Simulation summary

Pt₅Cu (Cmmm, No. 65), neutral vacancy on the Cu sublattice (VCu), calculated in a cell of 36 atoms; r2SCAN; mean density of states in a window of roughly ±0.4 eV centred on E_F: 0.995 states/eV per atom
ordered Nb₃Te₀.₅S₀.₅ (Pm-3, No. 200); AM05; mean atomic volume: 16.8 Å^3/atom
AgAlSnSe₄ (Imma, No. 74); r2SCAN; lattice parameter along the a axis: 7.708 angstrom; length of lattice vector b: 7.958 angstrom; c: 11.01 angstrom
NbCl₂BrI (Immm, No. 71), neutral interstitial Cu atom (Cuᵢ), calculated in a cell of 30 atoms; HSE06+D3(BJ); calculated largest gap near E_F: 0.928 eV; calculated electronic gap between occupied and empty levels: 0.660 eV; total magnetic moment per cell: 1 μB; highest spin magnetic moment among all atomic sites: 0.267 μB
B2 IrAl (Pm-3m), Sb substituting for Al, 1 in 16; r2SCAN+D3(BJ)-ATM; mean density of states in a window of roughly ±0.4 eV centred on E_F: 0.522 states/eV per atom
FePd3Cu (Cmcm), (001) surface, 5.8 Å film; HSE06 (remark: doubtful: the cells may be in different spin or electronic states, so their differences needn't come from the stated change); magnetic moment per atom: 0.84 Bohr magnetons per atom
ordered BaSe₀.₂₅Te₀.₇₅ (Pmmm, No. 47), Sb-on-Te substitution (SbTe) (site 2 of 2), on 1 of 12 sublattice sites; PET-OMat-S (machine-learned potential); ΔE_sub: 2.16 eV
YbAuIn2 (Cmcm), (001) surface, 7.5 Å film; r2SCAN (remark: doubtful); mean density of states in a window of roughly ±0.2 eV centred on E_F: 0.508 states/eV per atom
Sc2ZrN3 (P-3m1); HSE12s; mean density of states in a window of roughly ±0.2 eV centred on E_F: 0.139 states/eV per atom
SrIr4Ga2Ge4 (I-42m); PBEsol; B_0: 152 GPa
BaSrAl2 (Cmcm), (110) surface, 13.1 Å film; r2SCAN+rVV10; calculated band-gap energy: 0.00 eV
Pt₄AuCu(101) surface (P4/mmm, No. 123), 10.7 Å slab; r2SCAN+SOC (remark: doubtful: it includes the strain energy of another functional's geometry); E_surf: 1.69 J/m2
Hf₃Rh₂Co (P4/mmm, No. 123); HSE06 (remark: doubtful: a missing or small moment may come from starting with too little spin, or none); mean density of states in a window of roughly ±0.4 eV centred on E_F: 0.732 states/eV per atom
LaCuO₃ (Ama2, No. 40), Ca-on-La substitution (CaLa), on 1 of 8 sublattice sites; DD-r2SCANH (remark: doubtful); calculated largest gap near E_F: 1.815 eV
Nb3Se2 (I4/mmm), sheet, 3 layers; r2SCAN; workfunction: 4.00 eV
Au₃Cu₂Ge (P4/mmm, No. 123), As-on-Ge substitution (AsGe), on 1 of 4 sublattice sites; r2SCAN (remark: doubtful); ΔE_sub: 0.18 eV